| Compound | System | Method | Remark | Result |
|---|---|---|---|---|
| aqueous cleavage of the Si-Si bond of Si(OH)-Si at a corner of a ten-atom cage cut from silicon and capped with H, as on a (111) face (a cluster model of silicon) by water | 3 additional explicit water molecules, pure water, associative mechanism | ωB97M-V/SMD//B3LYP-D4 | this method missed its lab check; the change with temperature is unreliable | Gibbs free energy barrier at 80 °C (largest rise from the reactants or any preceding minimum) 111.9 kJ mol⁻¹; per-bond log10 TST rate (rate in s⁻¹) in water alone at T = 80 °C -3.7; Gibbs free energy barrier at 160 °C (largest rise from the reactants or any preceding minimum) 125.9 kJ mol⁻¹; per-bond log10 TST rate (rate in s⁻¹) in water alone at T = 160 °C -2.2 |
| the aqueous cleavage of the Si-Si bond of Si(OH)3-SiH3 (a cluster model of silicon) by OH⁻ | 1 further explicit water, etchant at 1 mol/L, associative path | ωB97M-V/SMD//B3LYP-D4 | this method missed its lab check; the change with temperature is unreliable; with so few waters the separated reactants lie too high, so the etchant seems too reactive | Gibbs free energy barrier at 80 °C (largest rise from the reactants or any preceding minimum) 47.1 kJ mol⁻¹; common logarithm of the transition-state theory (TST) rate per bond per second in 1 molar etchant at 80 °C 5.9 |
| aqueous-phase H2O2 oxidation of the Si-H bond in Si(OH)2F-H | extra explicit H2O: 3, etchant: 1 mol/L, reaction type: multistep oxidation | ωB97M-V/SMD//B3LYP-D4 | this method missed its lab check; the change with temperature is unreliable | Gibbs free energy barrier at 80 °C (largest rise from the reactants or any preceding minimum) 113.9 kJ mol⁻¹; common logarithm of the transition-state theory (TST) rate per bond per second in 1 molar etchant at 80 °C -4.0 |
| HF2⁻-mediated Si–N bond breaking in the Si(NH2)F2-N(SiH3)2 cluster model of silicon nitride in water | associative pathway, 3 additional explicit waters, etchant concentration 1 mol/L | ωB97M-V/SMD//B3LYP-D4 | this method missed its lab check; the change with temperature is unreliable; probably overstates the barrier, as another protonated group would leave first; ωB97M-V's Si-N barriers are far below those from measured etch rates | ΔG‡(80 °C, largest rise from reactants or any earlier minimum, incl. off-path) 71.8 kJ mol⁻¹; common logarithm of the transition-state theory (TST) rate per bond per second in 1 molar etchant at 80 °C 2.2 |
| aqueous Ge(OGeH3)(OH)2-OGeH3 + F⁻ reaction (Ge–O cleavage, GeO2 cluster model) | associative pathway, 3 additional explicit waters, etchant concentration 1 mol/L | ωB97M-V/SMD//B3LYP-D4 | this method missed its lab check; the change with temperature is unreliable | Gibbs free energy barrier at 80 °C (largest rise from the reactants or any preceding minimum) 84.1 kJ mol⁻¹; common logarithm of the transition-state theory (TST) rate per bond per second in 1 molar etchant at 80 °C 0.4 |
| the aqueous cleavage of the Si-O bond of Si(OH)3-OSi(OH)3 (a cluster model of SiO2) by HF with H3PO4 | 3 further explicit waters, etchant at 1 mol/L, its parts already together, associative path | ωB97M-V/SMD//B3LYP-D4 | this method missed its lab check; the change with temperature is unreliable | Gibbs free energy barrier at 80 °C (largest rise from the reactants or any preceding minimum) 73.4 kJ mol⁻¹; per-bond log10 TST rate (rate in s⁻¹) for 1 M preassociated etchant at T = 80 °C 2.0; Gibbs free energy barrier at 160 °C (largest rise from the reactants or any preceding minimum) 93.4 kJ mol⁻¹; per-bond log10 TST rate (rate in s⁻¹) for 1 M preassociated etchant at T = 160 °C 1.7 |
| aqueous cleavage of the Si-H bond of SiH(SiH3)2-H (a cluster model of silicon) by HO2⁻ (keeping its O-O bond) | associative pathway, 3 additional explicit waters, etchant concentration 1 mol/L | ωB97M-V/SMD//B3LYP-D4 | this method missed its lab check; the change with temperature is unreliable | Gibbs free energy barrier at 80 °C (largest rise from the reactants or any preceding minimum) 85.3 kJ mol⁻¹; common logarithm of the transition-state theory (TST) rate per bond per second in 1 molar etchant at 80 °C 0.2 |
| aqueous cleavage of the B-N bond of B(NH2)(OH)-NHB(NH2)2 (a cluster model of boron nitride) by OH⁻ | associative pathway, 3 additional explicit waters, etchant concentration 1 mol/L | ωB97M-V/SMD//B3LYP-D4 | this method missed its lab check; the change with temperature is unreliable | Gibbs free energy barrier at 80 °C (largest rise from the reactants or any preceding minimum) 94.4 kJ mol⁻¹; common logarithm of the transition-state theory (TST) rate per bond per second in 1 molar etchant at 80 °C -1.1 |
| aqueous acid attack by H3O⁺ on cluster-modeled MoO3 (MoO2(OH)-OMoO2OH) with hydrolytic Mo-O bond rupture | explicit solvation by 3 extra waters, 1 molar etchant, hydrolytic mechanism | ωB97M-V/SMD//B3LYP-D4 | this method missed its lab check; the change with temperature is unreliable; rough, as its top isn't a saddle; probably too high, as the hydronium must stay beside the bond; the metal has fewer neighbors than in many solids, so may react far more easily than its film; the metal may hold too few waters; ωB97M-V's barriers on metals are below measured ones; forms with a further bridge, which can be much lower, were left out | Gibbs free energy barrier at 80 °C (largest rise from the reactants or any preceding minimum) 72.4 kJ mol⁻¹; common logarithm of the transition-state theory (TST) rate per bond per second in 1 molar etchant at 80 °C 2.2; Gibbs free energy barrier at 160 °C (largest rise from the reactants or any preceding minimum) 90.7 kJ mol⁻¹; common logarithm of the transition-state theory (TST) rate per bond per second in 1 molar etchant at 160 °C 2.0 |
| H2PO4⁻-mediated Si–N bond breaking in the Si(OH)3-NH2 cluster model of silicon nitride in water | associative pathway, 3 additional explicit waters, etchant concentration 1 mol/L | ωB97M-V/SMD//B3LYP-D4 | this method missed its lab check; the change with temperature is unreliable; ωB97M-V's Si-N barriers are far below those from measured etch rates | Gibbs free energy barrier at 80 °C (largest rise from the reactants or any preceding minimum) 33.2 kJ mol⁻¹; common logarithm of the transition-state theory (TST) rate per bond per second in 1 molar etchant at 80 °C 8.0; Gibbs free energy barrier at 160 °C (largest rise from the reactants or any preceding minimum) 49.7 kJ mol⁻¹; common logarithm of the transition-state theory (TST) rate per bond per second in 1 molar etchant at 160 °C 7.0 |
| HF2⁻-induced Si–Si cleavage of Si(OH)3-SiH3 in water (cluster model for Si) | no further explicit waters, etchant at 1 mol/L, associative path | ωB97M-V/SMD//B3LYP-D4 | this method missed its lab check; the change with temperature is unreliable; B3LYP-D4 and ωB97M-V disagree, so the saddle may be misplaced; with so few waters the separated reactants lie too high, so the etchant seems too reactive | Gibbs free energy barrier at 80 °C (largest rise from the reactants or any preceding minimum) 41.1 kJ mol⁻¹; common logarithm of the transition-state theory (TST) rate per bond per second in 1 molar etchant at 80 °C 6.8 |
| aqueous Ge-H hydrolysis of the SiGe model cluster Ge(SiH3)2(OH)-H by H2O | adduct-free direct route in pure H₂O, 3 explicit waters in addition to the reactants | ωB97M-V/SMD//B3LYP-D4 | this method missed its lab check; the change with temperature is unreliable; ωB97M-V's barriers for Ge and SiGe are far above those from measured etch rates | Gibbs free energy barrier at 80 °C (largest rise from the reactants or any preceding minimum) 175.2 kJ mol⁻¹; per-bond log10 TST rate (rate in s⁻¹) in water alone at T = 80 °C -13.0; Gibbs free energy barrier at 160 °C (largest rise from the reactants or any preceding minimum) 189.0 kJ mol⁻¹; per-bond log10 TST rate (rate in s⁻¹) in water alone at T = 160 °C -9.8 |
| the aqueous cleavage of the Si-O bond of Si(OSiH3)2F-OSiH3 (a cluster model of SiO2) by HF2⁻ | 3 further explicit waters, etchant at 1 mol/L, associative path | ωB97M-V/SMD//B3LYP-D4 | this method missed its lab check; the change with temperature is unreliable; B3LYP-D4 and ωB97M-V disagree, so the saddle may be misplaced | Gibbs free energy barrier at 80 °C (largest rise from the reactants or any preceding minimum) 56.4 kJ mol⁻¹; common logarithm of the transition-state theory (TST) rate per bond per second in 1 molar etchant at 80 °C 4.5 |
| Si-H bond oxidation by H2O2 in water (SiGe cluster model Si(GeH3)3-H) | extra explicit H2O: 3, etchant: 1 mol/L, reaction type: multistep oxidation | ωB97M-V/SMD//B3LYP-D4 | this method missed its lab check; the change with temperature is unreliable | Gibbs free energy barrier at 80 °C (largest rise from the reactants or any preceding minimum) 156.3 kJ mol⁻¹; common logarithm of the transition-state theory (TST) rate per bond per second in 1 molar etchant at 80 °C -10.3 |
| aqueous cleavage of the Si-Si bond of SiH3-SiH3 (a cluster model of silicon) by HF with acetic acid | 3 extra explicit H2O, [preassociated etchant] = 1 M, direct route, no adduct | ωB97M-V/SMD//B3LYP-D4 | this method missed its lab check; the change with temperature is unreliable | Gibbs free energy barrier at 80 °C (largest rise from the reactants or any preceding minimum) 110.8 kJ mol⁻¹; per-bond log10 TST rate (rate in s⁻¹) for 1 M preassociated etchant at T = 80 °C -3.5 |
| acid hydrolysis of the Si–N bond in the silicon nitride cluster model Si(OH)3-N(SiH3)2 by H3O⁺ in aqueous solution | associative pathway, 3 additional explicit waters, etchant concentration 1 mol/L | ωB97M-V/SMD//B3LYP-D4 | this method missed its lab check; the change with temperature is unreliable; ωB97M-V's Si-N barriers are far below those from measured etch rates | Gibbs free energy barrier at 80 °C (largest rise from the reactants or any preceding minimum) 79.0 kJ mol⁻¹; common logarithm of the transition-state theory (TST) rate per bond per second in 1 molar etchant at 80 °C 1.2; Gibbs free energy barrier at 160 °C (largest rise from the reactants or any preceding minimum) 95.7 kJ mol⁻¹; common logarithm of the transition-state theory (TST) rate per bond per second in 1 molar etchant at 160 °C 1.4 |
| reaction in which peracetic acid oxidizes the Ge–Si bond of the SiGe model cluster GeH(SiH3)2–SiH3 in water | 3 extra explicit waters, c(etchant) = 1 mol/L, oxidation in one step | ωB97M-V/SMD//B3LYP-D4 | this method missed its lab check; the change with temperature is unreliable; ωB97M-V's barriers for Ge and SiGe are far above those from measured etch rates | Gibbs free energy barrier at 80 °C (largest rise from the reactants or any preceding minimum) 122.3 kJ mol⁻¹; common logarithm of the transition-state theory (TST) rate per bond per second in 1 molar etchant at 80 °C -5.2 |
| GeHF2-SiH3 + H2O2 reaction in water (Ge–Si bond oxidation, cluster model of SiGe) | extra explicit H2O: 3, etchant: 1 mol/L, reaction type: multistep oxidation | ωB97M-V/SMD//B3LYP-D4 | this method missed its lab check; the change with temperature is unreliable; ωB97M-V's barriers for Ge and SiGe are far above those from measured etch rates | Gibbs free energy barrier at 80 °C (largest rise from the reactants or any preceding minimum) 96.4 kJ mol⁻¹; common logarithm of the transition-state theory (TST) rate per bond per second in 1 molar etchant at 80 °C -1.4 |
| neutral Si–O bond hydrolysis in Si(OH)3–OSiH3 (SiO2 cluster model) in water | 2 additional explicit water molecules, pure water, associative mechanism | ωB97M-V/SMD//B3LYP-D4 | this method missed its lab check; the change with temperature is unreliable | Gibbs free energy barrier at 80 °C (largest rise from the reactants or any preceding minimum) 106.8 kJ mol⁻¹; per-bond log10 TST rate (rate in s⁻¹) in water alone at T = 80 °C -2.9; Gibbs free energy barrier at 160 °C (largest rise from the reactants or any preceding minimum) 123.7 kJ mol⁻¹; per-bond log10 TST rate (rate in s⁻¹) in water alone at T = 160 °C -2.0 |
| oxidative reaction of Cl2 with the Si–H bond of the silicon model cluster SiH(SiH3)2–H in aqueous medium | 3 extra explicit waters, c(etchant) = 1 mol/L, oxidation in one step | ωB97M-V/SMD//B3LYP-D4 | this method missed its lab check; the change with temperature is unreliable | Gibbs free energy barrier at 80 °C (largest rise from the reactants or any preceding minimum) 62.0 kJ mol⁻¹; common logarithm of the transition-state theory (TST) rate per bond per second in 1 molar etchant at 80 °C 3.7 |
| the aqueous cleavage of the Si-O bond of Si(OH)2-O in the ring Si(OH)2O(SiH2O) (a cluster model of strained SiO2) by water (helped by H3PO4) | 3 further explicit waters, etchant at 1 mol/L, associative path | ωB97M-V/SMD//B3LYP-D4 | this method missed its lab check; the change with temperature is unreliable | Gibbs free energy barrier at 80 °C (largest rise from the reactants or any preceding minimum) 44.0 kJ mol⁻¹; common logarithm of the transition-state theory (TST) rate per bond per second in 1 molar etchant at 80 °C 6.4; Gibbs free energy barrier at 160 °C (largest rise from the reactants or any preceding minimum) 60.6 kJ mol⁻¹; common logarithm of the transition-state theory (TST) rate per bond per second in 1 molar etchant at 160 °C 5.6 |
| scission of the Si–Si bond in the Si native oxide model cluster SiH(OSiH3)2-SiH3 by aqueous HF2⁻ | associative pathway, 3 additional explicit waters, etchant concentration 1 mol/L | ωB97M-V/SMD//B3LYP-D4 | this method missed its lab check; the change with temperature is unreliable; rough, as its top isn't a saddle | Gibbs free energy barrier at 80 °C (largest rise from the reactants or any preceding minimum) 65.8 kJ mol⁻¹; common logarithm of the transition-state theory (TST) rate per bond per second in 1 molar etchant at 80 °C 3.1 |
| OH⁻-mediated Si–N bond breaking in the Si(OH)3-NH2 cluster model of silicon nitride in water | 1 further explicit water, etchant at 1 mol/L, associative path | ωB97M-V/SMD//B3LYP-D4 | this method missed its lab check; the change with temperature is unreliable; with so few waters the separated reactants lie too high, so the etchant seems too reactive; ωB97M-V's Si-N barriers are far below those from measured etch rates | Gibbs free energy barrier at 80 °C (largest rise from the reactants or any preceding minimum) 47.5 kJ mol⁻¹; common logarithm of the transition-state theory (TST) rate per bond per second in 1 molar etchant at 80 °C 5.8 |
| the aqueous cleavage of the W-O bond of WO2(OH)-OWO2OH (a cluster model of WO3) by two HF | 3 further explicit waters, etchant at 1 mol/L, its parts already together, a path on which the metal first binds the new group | ωB97M-V/SMD//B3LYP-D4 | this method missed its lab check; the change with temperature is unreliable; rough, as its top isn't a saddle; the metal has fewer neighbors than in many solids, so may react far more easily than its film; the metal may hold too few waters; ωB97M-V's barriers on metals are below measured ones; forms with a further bridge, which can be much lower, were left out | Gibbs free energy barrier at 80 °C (largest rise from the reactants or any preceding minimum) 47.3 kJ mol⁻¹; per-bond log10 TST rate (rate in s⁻¹) for 1 M preassociated etchant at T = 80 °C 5.9 |